Simulation summary

At the transition-state theory with Eckart tunneling on ωB97M-V//ωB97X-D3(BJ) (ωB97X-V for some structures) level, the gas-phase protolysis Ru(Me-amd)2(CO)2 + (CH3)3CNH2 → Ru((CH3)3CNH)(Me-amd)(CO)2 + HMe-amd (HMe-amd: N,N'-dimethylacetamidine, Me-amd: N,N'-dimethylacetamidinate) (remark: this method missed its lab check on rates; in ωB97M-V at 300 °C it's limited by the products' separation, so only an upper bound; overstated, as the saddle lies below the reactants; a second search found a slower path, over a saddle) shows a log10 P_rxn (per collision, T = 100 °C, high-pressure limit) of -14.9, a log10 P_rxn (per collision, T = 200 °C, high-pressure limit) of -11.5, a log10 P_rxn (per collision, T = 300 °C, high-pressure limit) of -9.2 and a log10 P_rxn (per collision, T = 400 °C, high-pressure limit) of -7.7. At the rev-vdW-DF2//r2SCAN+rVV10 level, the ligand transfer O* + BBr3 → O-BBr2* + Br*, which hands Br to a top Zr atom (originally bonded to 6 O) on m-ZrO₂(1̄11), clean surface (A = 1.33 nm² per surface cell) (remark: not checked against measurements; a higher saddle may lie on the way; the ligand ends on another atom; the saddle covers only a later part of the step; the saddle covers only part of the step) shows a reverse activation barrier, E_a,rev of 0.23 eV. According to r2SCAN ΔSCF on r2SCAN+rVV10 geometries, a surface O atom (bonded to 3 Hf, and to Zr of the adsorbate; 1.4 Å below the adsorbate-free surface's top heavy atom) beside the adsorbed product of the step O-H* + Zr(NMe2)4 → O-Zr(NMe2)3* + HNMe2 on hydroxyl-terminated monoclinic HfO₂ (1̄11) (terminal OH: 2.3 nm⁻², bridging OH: 2.3 nm⁻², H₂O: 2.3 nm⁻²) (adsorption density 0.76 nm⁻²) (remark: its lab check passed, but had no case like this; the product may have lower forms) has an O 1s core-level binding energy (CLBE, from the surface's pre-adsorption vacuum level, aligned to one measured peak) of 534.72 eV, an O 1s relative binding energy (substrate line set to zero) of -0.02 eV, an O 1s XPS shift due to initial-state effects, measured from the substrate's own peak of 0.16 eV and an O 1s final-state shift vs. the substrate line of -0.18 eV. According to PBEsol on rescaled r2SCAN geometries, S at a vacancy trap on the Mo sublattice of tetragonal MoSi₂ (space group #139) (sulfur absorbed from gaseous S₂ at a site bordered by 5 Si, counting the cost of creating the vacancy by moving one Mo to its elemental phase) (remark: not checked against measurements; vacancy energies converge slowly with the cell's size in this crystal) has a dissolution energy neglecting zero-point vibrations of 4.38 eV and an E_sol incl. r2SCAN ZPE of 4.41 eV. According to transition-state theory on RPBE//r2SCAN+rVV10, the reaction CH3* + H* → CH4(g) (recombinative desorption) at the two atoms of one dimer (Si-CH3 and Si-H) on otherwise H-covered 3C-SiC(001)-2×1 (1.52 nm² cell) (remark: r2SCAN+rVV10 missed its lab check on barriers; a higher saddle may lie on the way; other bonds change too) has a log10(k/s⁻¹) at 1100 °C of 1.9, a log10(k/s⁻¹) at 1350 °C of 3.8 and a log10(k/s⁻¹) at 1600 °C of 5.2. At the harmonic transition-state theory on RPBE//rev-vdW-DF2 level, the reaction SiH2Cl2* → SiH2Cl* + Cl* on Si-terminated MnP-type RhSi(011) (axes b < a < c) precovered with 8.8 Cl per nm² (lateral cell area: 1.58 nm²) (remark: the reactant is unbound in this method, so this means little) shows a log10(k_f/s⁻¹) at 200 °C of -17.9, a log10(k_f/s⁻¹) at 300 °C of -12.7 and a log10(k_f/s⁻¹) at 400 °C of -9.1. At the one-shot HSE06 on r2SCAN+rVV10 orbitals and geometries level, an isolated (100)-oriented GaN film with 6 cation layers, taken from the body-centred tetragonal P42/mnm structure (indices based on a 5.5 × 5.5 × 3.2 Å unit cell, 2×1 supercell, coverage of 4 H₂O per 35 Å² on each side) (remark: not checked against measurements; sensitive to the arrangement of H; the k-mesh can miss a band edge) shows a bulk-referenced electron affinity (average of the two surfaces) of 1.81 eV. According to DFT-r2SCAN, an O atom (bonded to 2 Ga and 1 Zn; to 2 Ga without the defect; 3.61 Å from the defect) at an O vacancy (charge 0; the missing O was bonded to 2 Ga and 1 Zn; nearest metals Ga at 1.5 Å, Ga at 1.6 Å, Zn at 3.3 Å, Ga at 3.3 Å and Ga at 3.5 Å) in amorphous Ga-Zn oxide (Ga:Zn = 2:1) (remark: not checked against measurements; a learned potential made the glass; with the core hole its sign may differ) has an O 1s binding energy shift in the initial-state approximation, relative to the O mean in the pristine film of 0.01 eV and a change in the atom's initial-state O 1s binding energy on introducing the defect of 0.32 eV. At the HISS level, the point defect Au_{Hf} in ordered Hf₀.₅Zr₀.₅O₂ (space group #7) (net spin moment: 0 μB for charge +1, 1 μB for charge 0) shows a mass-weighted displacement ΔQ between charge states +1 and 0 of 4.58 amu^½ Å and a maximum atomic displacement between charge states +1 and 0 of 0.56 angstrom. According to CCSD(T)//ωB97X-D3(BJ), the gas-phase dissociative electron attachment e⁻ + ZrCl3(NMe2) → ZrCl2(NMe2) + Cl⁻ (remark: not checked against measurements) has a thermochemical threshold at 0 K of 1.48 eV. According to r2SCAN on HSE06 geometries, C on Al's site next to Ca on Al's site in α-Al2O3 (space group R-3c) (charge -3, spin 1/2, about C1 symmetry) has a total aluminum spin population of 0.04 electrons, a total carbon spin population of 0.74 electrons, a total calcium spin population of 0.00 electrons and a total oxygen spin population of 0.23 electrons. According to transition-state theory on r2SCAN+rVV10, a single chromium adatom on the fluorine-terminated (111) surface of silicon (one fluorine atom per top-layer atom) (remark: this method missed its lab check on barriers; an idealized termination; only a scale, as the barrier is under 3 kT) has a hop frequency per pathway in the easiest direction at 250 °C of 2.2e+11 s⁻¹ and a hop frequency per pathway in the easiest direction at 400 °C of 4.2e+11 s⁻¹.